Formula  Space group  System  Method  Remark  Result
4H-SiC  P63mc  O on C's site next to a vacancy of C, in its lowest form at each charge  DD-r2SCAN  not checked against measurements  lowest principal value of the elastic dipole (positive if it expands the crystal) (charge +1, Fermi level at the valence band top) -23.6 eV; middle principal value of the elastic dipole (positive if it expands the crystal) (charge +1, Fermi level at the valence band top) -1.9 eV; highest principal value of the elastic dipole (positive if it expands the crystal) (charge +1, Fermi level at the valence band top) 15.0 eV
Mo  -  Si-vacancy complex, most stable configuration on the diffusion path  PBEsol  a rival form or path lies close; this method missed its lab check  lowest principal value of the elastic dipole (positive if it expands the crystal) -15.8 eV; middle principal value of the elastic dipole (positive if it expands the crystal) -15.8 eV; highest principal value of the elastic dipole (positive if it expands the crystal) -15.5 eV
HfSiO4  I41/amd  F on O's site next to a vacancy of Si, in its lowest form at each charge  r2SCAN  not checked against measurements  lowest principal value of the elastic dipole (positive if it expands the crystal) (charge -3, Fermi level at the valence band top) 10.9 eV; middle principal value of the elastic dipole (positive if it expands the crystal) (charge -3, Fermi level at the valence band top) 12.6 eV; highest principal value of the elastic dipole (positive if it expands the crystal) (charge -3, Fermi level at the valence band top) 19.7 eV
GaN  -  complex formed by P incorporated on the N sublattice and F incorporated on the N sublattice, energetically preferred configuration in each charge state  DD-r2SCAN  not checked against measurements  lowest principal value of the elastic dipole (positive if it expands the crystal) (charge +2, Fermi level at the valence band top) 20.6 eV; middle principal value of the elastic dipole (positive if it expands the crystal) (charge +2, Fermi level at the valence band top) 28.4 eV; highest principal value of the elastic dipole (positive if it expands the crystal) (charge +2, Fermi level at the valence band top) 30.5 eV
HfZrO4  Pc  Ti on Hf's site next to interstitial H, an ordered alloy, in its lowest form at each charge  DD-r2SCAN  the supercell may bias an open shell's anisotropy; not checked against measurements  lowest principal value of the elastic dipole (positive if it expands the crystal) (charge -2, Fermi level at the valence band top) -4.0 eV; middle principal value of the elastic dipole (positive if it expands the crystal) (charge -2, Fermi level at the valence band top) 6.7 eV; highest principal value of the elastic dipole (positive if it expands the crystal) (charge -2, Fermi level at the valence band top) 10.6 eV
Ag  -  Au-vacancy complex, most stable configuration on the diffusion path  r2SCAN  a rival form or path lies close; the same calculation in PBEsol missed its lab check  lowest principal value of the elastic dipole (positive if it expands the crystal) -3.9 eV; middle principal value of the elastic dipole (positive if it expands the crystal) -3.8 eV; highest principal value of the elastic dipole (positive if it expands the crystal) -3.4 eV
HfO2  Pca21  interstitial K, in the lowest form on its migration path  HSE06  a rival form or path lies close; not checked against measurements  lowest principal value of the elastic dipole (positive if it expands the crystal) (charge +1, Fermi level at the valence band top) 15.9 eV; middle principal value of the elastic dipole (positive if it expands the crystal) (charge +1, Fermi level at the valence band top) 26.8 eV; highest principal value of the elastic dipole (positive if it expands the crystal) (charge +1, Fermi level at the valence band top) 35.0 eV
AlN  -  As incorporated on the N sublattice, energetically preferred configuration in each charge state  r2SCAN  not checked against measurements  lowest principal value of the elastic dipole (positive if it expands the crystal) (charge +1, Fermi level at the valence band top) 20.9 eV; middle principal value of the elastic dipole (positive if it expands the crystal) (charge +1, Fermi level at the valence band top) 22.5 eV; highest principal value of the elastic dipole (positive if it expands the crystal) (charge +1, Fermi level at the valence band top) 22.5 eV
hexagonal La2O3  -  Zr incorporated on the La sublattice, energetically preferred configuration in each charge state  HSE06  not checked against measurements  lowest principal value of the elastic dipole (positive if it expands the crystal) (charge +1, Fermi level at the valence band top) -9.9 eV; middle principal value of the elastic dipole (positive if it expands the crystal) (charge +1, Fermi level at the valence band top) -8.1 eV; highest principal value of the elastic dipole (positive if it expands the crystal) (charge +1, Fermi level at the valence band top) -3.8 eV
InGaZnO4  P2/m  Li on Zn's site next to interstitial F, with its cations ordered, in its lowest form at each charge  DD-r2SCAN  the supercell may bias an open shell's anisotropy; not checked against measurements  lowest principal value of the elastic dipole (positive if it expands the crystal) (charge -1, Fermi level at the valence band top) 1.9 eV; middle principal value of the elastic dipole (positive if it expands the crystal) (charge -1, Fermi level at the valence band top) 12.2 eV; highest principal value of the elastic dipole (positive if it expands the crystal) (charge -1, Fermi level at the valence band top) 14.4 eV
Si  -  complex formed by a Cl interstitial and As on a lattice site, energetically preferred configuration in each charge state  DD-r2SCAN  -  lowest principal value of the elastic dipole (positive if it expands the crystal) (charge 0) 3.9 eV; middle principal value of the elastic dipole (positive if it expands the crystal) (charge 0) 5.5 eV; highest principal value of the elastic dipole (positive if it expands the crystal) (charge 0) 30.4 eV
quartz (SiO2)  P3_221, no. 154  Ga interstitial, most stable configuration on the diffusion path  r2SCAN  a rival form or path lies close; not checked against measurements  lowest principal value of the elastic dipole (positive if it expands the crystal) (charge +3, Fermi level at the valence band top) -2.5 eV; middle principal value of the elastic dipole (positive if it expands the crystal) (charge +3, Fermi level at the valence band top) -0.4 eV; highest principal value of the elastic dipole (positive if it expands the crystal) (charge +3, Fermi level at the valence band top) 0.1 eV
Ge  -  complex formed by a H interstitial and N on a lattice site, energetically preferred configuration in each charge state  r2SCAN  -  lowest principal value of the elastic dipole (positive if it expands the crystal) (charge 0) -10.4 eV; middle principal value of the elastic dipole (positive if it expands the crystal) (charge 0) -10.4 eV; highest principal value of the elastic dipole (positive if it expands the crystal) (charge 0) 7.3 eV
monoclinic ZrO2  P21/c  Ir on Zr's site, in its lowest form at each charge  DD-r2SCAN  the supercell may bias an open shell's anisotropy; not checked against measurements  lowest principal value of the elastic dipole (positive if it expands the crystal) (charge 0) -10.0 eV; middle principal value of the elastic dipole (positive if it expands the crystal) (charge 0) -1.3 eV; highest principal value of the elastic dipole (positive if it expands the crystal) (charge 0) 1.9 eV
zincblende SiGe  -  Ni interstitial, alloy with ordered site occupancies, energetically preferred defect structure taken separately for each charge  DD-r2SCAN  not checked against measurements  lowest principal value of the elastic dipole (positive if it expands the crystal) (charge 0) 2.1 eV; middle principal value of the elastic dipole (positive if it expands the crystal) (charge 0) 2.1 eV; highest principal value of the elastic dipole (positive if it expands the crystal) (charge 0) 4.8 eV
α-Al2O3  -  complex formed by F incorporated on the O sublattice and C incorporated on the Al sublattice, energetically preferred configuration in each charge state  r2SCAN  not checked against measurements  lowest principal value of the elastic dipole (positive if it expands the crystal) (charge +2, Fermi level at the valence band top) -5.5 eV; middle principal value of the elastic dipole (positive if it expands the crystal) (charge +2, Fermi level at the valence band top) -4.0 eV; highest principal value of the elastic dipole (positive if it expands the crystal) (charge +2, Fermi level at the valence band top) 23.0 eV